Calculated properties

We ran r2SCAN+rVV10 on trigonal CdSnTe2 (space group P3m1, #156) and found that its heat of formation is -0.35 eV atom⁻¹.